Simulation summary

Compound  Case  Theory  Remark  Standard Gibbs energy change at 25 °C [kJ/mol]
aqueous conversion of [TaCl2(OH)3(H2O)] (octahedral, singlet) to [TaOCl2(OH)(H2O)2] (octahedral, singlet)  water gained or lost referenced to the liquid  r²SCAN-D4/SMD//B3LYP-D4 with no outer waters  not checked against measurements  9.5